Within PET-OMat-S+D3(BJ) (machine-learned potential), tellurium-site arsenic (site 5 of 5) in ordered Bi2S0.5Te2.5 (P1) (1 in 15) is found to have a substitution energy of 0.7 eV.